First-principles data

1. monoclinic C₁₂H₁₂CdI₂N₂ in #15: r2SCAN+SOC r2SCAN+SOC band gap 2.42 eV
2. BaLaGaO4 in P212121: DFT-r2SCAN magnitude of the La quadrupole coupling constant 45.0 MHz, highest NQR transition frequency for La 9.14 MHz, V_zz at the Ga nucleus 5.54 ×10²¹ V/m², (V_xx − V_yy)/V_zz at the Ga site 0.81, magnitude of the Ga quadrupole coupling constant 22.9 MHz, highest NQR transition frequency for Ga 12.6 MHz
3. EuIrGe2 in Cmcm: DFT-r2SCAN mean atomic volume 20.5 Å³/atom
4. triclinic C₁₀H₁₆N₁₀OS₂ in #2: r2SCAN+SOC valence-band spin-splitting energy 0.00 meV, coefficient α of the SOC-induced valence-band spin splitting 0.00 eV Å, conduction-band spin splitting 0.00 meV, k-linear conduction-band spin-splitting coefficient 0.00 eV Å
5. monoclinic bismuth scandium gallium oxide (Bi₂ScGaO₆) in #14: DFT-r2SCAN energy above the ground-state hull 57 meV/atom, energy of cohesion 4.93 eV per atom, theoretical density 8.46 g/cm^3, E_form (SOC) -1.981 eV per atom
6. monoclinic Zr₄CTe₅ in #12: r2SCAN+rVV10 ρλ along the worst axis 66.2 ×10⁻¹⁶ Ω m²
7. tetragonal La₂Rh₂Zn intermetallic in #127: DFT-r2SCAN average interband dielectric loss factor ε″ over the 800–2500 nm band 41
8. monoclinic CH₆N₈O₅ in #11: r2SCAN+rVV10 shifted to the HSE06 gap refractive index along the b axis at 589 nm 1.43, index of refraction at 589 nm for light polarized perpendicular to the ab-plane 1.81, index of refraction for a-polarized light (589 nm) 2.08
9. Pd3Pt2In2 in C2/m: DFT-r2SCAN V_zz at the In nucleus 5.02 ×10²¹ V/m², (V_xx − V_yy)/V_zz at the In site 0.13, magnitude of the In quadrupole coupling constant 93.7 MHz, highest NQR transition frequency for In 15.6 MHz
10. SrCa2Zn in Immm: DFT-r2SCAN V_zz at the Sr nucleus -3.57 ×10²¹ V/m², (V_xx − V_yy)/V_zz at the Sr site 0.18, magnitude of the Sr quadrupole coupling constant 26.4 MHz, highest NQR transition frequency for Sr 4.38 MHz, V_zz at the Ca nucleus 1.43 ×10²¹ V/m², (V_xx − V_yy)/V_zz at the Ca site 0.14
11. monoclinic silver ruthenium oxide (Ag₂RuO₄) in #12: DFT-r2SCAN modulus of rigidity 38.2 GPa, Young's modulus (Y) 103 GPa, negative ratio of transverse to axial strain 0.35, theoretical density 7.16 g/cm^3, bulk modulus of elasticity 99.7 GPa, A^U 1.9
12. Sc3Au2In in P-3m1: DFT-r2SCAN modulus of rigidity 30.3 GPa, Young's modulus (Y) 82.6 GPa, negative ratio of transverse to axial strain 0.36, theoretical density 8.81 g/cm^3, bulk modulus of elasticity 100 GPa, A^U 0.58
13. orthorhombic gold manganese germanide (Au₂MnGe) in #51: DFT-r2SCAN magnetic moment 0.00 Bohr magnetons per atom
14. triclinic cerium plutonium nitride (Ce₃PuN₆) in #2: DFT-r2SCAN calculated direct band gap 0.72 eV, calculated band gap including spin-orbit coupling 0.57 eV
15. tetragonal V₂MoRu intermetallic in #123: DFT-r2SCAN ρλ along the worst axis 13.7 ×10⁻¹⁶ Ω m²
16. orthorhombic CaRh₂Al₈ intermetallic in #55: DFT-r2SCAN average Bader volume per Ca atom 14.0 Å^3, average Bader volume per Rh atom 36.5 Å^3, average Bader volume per Al atom 12.7 Å^3